Simulation summary

## rhombohedral barium titanate, niobium on the barium site (Nb_{Ba})
HSE06 hybrid DFT results
remark: a further charge may be stable
max. stable charge state q: 3 e
lowest stable net charge: 0.00 e

## ordered Hf₀.₅Zr₀.₅O₂ [P2₁], lithium on the hafnium site (Li_{Hf}), chemically ordered alloy
r²SCAN with HSE06 band edges results
remark: a further charge may be stable
max. stable charge state q: 1 e
lowest stable net charge: -3 e

## MgZn7Se8 [F-43m], Y on Mg's site, an ordered alloy
HSE06 hybrid DFT results
remark: this method missed its lab check
max. stable charge state q: 1 e
lowest stable net charge: 0.00 e